Calculated properties

r2SCAN gives Mg4ZnGa (I422) a lowest optical phonon at the zone centre (negative if imaginary) of 114.9 cm⁻¹.